r2SCAN+rVV10 predicts that C13H13ClN2O3 [P21] has a hole mass (at 16° from the normal to the ab plane) of 3.0 m_e, a hole mass (along b) of 9.5 m_e and a hole mass (at 16° from a) of 11 m_e.
r²SCAN predicts that Cs3InGa8 [I-4m2] has a hole mass (in the ab plane) of 0.16 m_e and a hole mass (along c) of 1.0 m_e.
r2SCAN+rVV10 gives SrGeSe2 [Pmn21] a hole mass (along c) of 0.46 m_e, a hole mass (along a) of 0.55 m_e and a hole mass (along b) of 5.7 m_e.
r²SCAN predicts that K2BC3N3 [Fdd2] has a hole mass (along a) of 4.0 m_e, a hole mass (along b) of 4.7 m_e and a hole mass (along c) of 8.4 m_e.